Simulation summary

HSEsol gives Sc2MnRh3 (space group Cmmm) a net magnetic moment of 0.8 μB per atom.

HSE06+D3(BJ) predicts that the point defect Te_Ti^{×} in Hf2TiTe6 (space group R-3) (relative to the pure elements, supercell of 36 atoms) (remark: doubtful: it includes the strain energy of another functional's geometry) has a formation energy of 2.8 eV.